{"formula": "InGaZnO4 (amorphous, low density, 4.75 g/cm³)", "case": "H atom (of a hydroxyl; nearest O at 0.999 and 1.68 Å; its O has In at 2.18 Å (which has 5 O), In at 2.26 Å (5 O), In at 2.28 Å (5 O)) at interstitial H (charge +1; as a hydroxyl; nearest metals In at 2.5 Å, In at 2.5 Å, Zn at 2.6 Å, In at 2.7 Å and In at 2.7 Å)", "xc": "HSE06 on r2SCAN geometries", "remark": "such values missed their lab check, which had only other elements; a learned potential made the glass", "²H C_Q [MHz]": 0.192, "η (EFG)": 0.05}